Simulation summary

- zinc-blende aluminum phosphide, germanium atom occupying a phosphorus lattice site, substitution level 1/16: MACE-MPA-0 (machine-learned potential) ΔE_sub 1.80 eV